Calculated properties

PBEsol (partly with r2SCAN force constants) + T-matrix and Boltzmann transport predicts that Al on C's site in 3C-SiC (space group F-43m) (charge +1, 2 unpaired electrons, no free-carrier scattering, 1e20 defects/cm³) (remark: the same calculation in r2SCAN missed its lab check on dopants that give free carriers; leaves out scattering by the defect's spin or reorientation; may not be converged in the phonon mesh; rough, as its electronic state depends on the k-points; sensitive to a small gap between the defect's levels) has a κ_lat at room temperature with the defects modeled as pure mass disorder of 411 W m-1 K-1.